The point defect Ge_Al in Al2MoW5 (P-4m2) (1-in-8 replacement) was studied in BEEF-vdW, where its electronic density of states near the Fermi level (within about 0.4 eV) equals 0.434 states/eV per atom.

Within HISS, Al4Au3PtLa2 (P-4m2) is found to have an electronic density of states near the Fermi level (within about 0.4 eV) of 0.434 states/eV per atom.

Within BEEF-vdW, the point defect I_S in 2H-NbS2 (P63/mmc) (1-in-16 replacement) (remark: doubtful: the cells may differ in a second way, such as a distortion that only some of them made, so their differences needn't come from the stated change) is found to have an electronic density of states near the Fermi level (within about 0.4 eV) of 0.607 states/eV per atom.

A neutral Ni-on-Ir antisite in CaIrNi (C2/m) (36-atom cell) was studied in optB88-vdW, where its electronic density of states near the Fermi level (within about 0.4 eV) equals 0.763 states/eV per atom.

A neutral As vacancy in Cr3As (Pm-3n) (32-atom cell) was studied in BLYP, where its electronic density of states near the Fermi level (within about 0.4 eV) equals 0.871 states/eV per atom.

Within PBEsol, the point defect Zn_Ga in GaTi4GeN2 (P-6m2) (1-in-4 replacement) is found to have an electronic density of states near the Fermi level (within about 0.4 eV) of 0.475 states/eV per atom.

Within r2SCAN, the point defect Ga_Au in Zn3Cu2Au3 (P-62m) (1-in-9 replacement) is found to have an electronic density of states near the Fermi level (within about 0.4 eV) of 0.266 states/eV per atom.

Within PBEsol, CoV15 (Cmmm) is found to have an electronic density of states near the Fermi level (within about 0.4 eV) of 1.413 states/eV per atom.

The point defect Ni_Zn (next to 4 Au and 4 Rh) in Zn4AuRh3 (Pmmm) (1-in-16 replacement) was studied in MS1, where its electronic density of states near the Fermi level (within about 0.4 eV) equals 0.415 states/eV per atom.

Al3PtFe2 (P4/mmm) was studied in BEEF-vdW, where its electronic density of states near the Fermi level (within about 0.4 eV) equals 0.782 states/eV per atom, its near-EF spin polarization equals -17.67 % and its maximum spin magnetic moment on a single atom equals 0.181 μB.

Al2CuRh3 (P4/mmm) was studied in HLE17, where its electronic density of states near the Fermi level (within about 0.4 eV) equals 0.451 states/eV per atom.

Within r2SCAN, W5Nb2Ta3 (P2/m) is found to have an electronic density of states near the Fermi level (within about 0.4 eV) of 0.765 states/eV per atom.

The point defect Fe_Pd in In3Pd2 (P-3m1) (1-in-12 replacement) was studied in PBEsol (remark: doubtful), where its electronic density of states near the Fermi level (within about 0.4 eV) equals 0.372 states/eV per atom.

Within r2SCAN, a neutral La vacancy in La3CoAl3Sn2 (P31m) (27-atom cell) is found to have an electronic density of states near the Fermi level (within about 0.4 eV) of 0.490 states/eV per atom.

Within r2SCAN, the point defect Cl_S (next to 2 Ag and 2 As) in Ag2AsS3 (Cm) (1-in-15 replacement) is found to have an electronic density of states near the Fermi level (within about 0.4 eV) of 0.007 states/eV per atom.

Within mBEEF, a substitutional vanadium impurity at the Cr site in GaCr4 (I4/m) (doped with 8.33% vanadium) (remark: doubtful: the average over energy may be far from the value at the Fermi level itself, and can even change the other way) is found to have an electronic density of states near the Fermi level (within about 0.4 eV) of 0.685 states/eV per atom.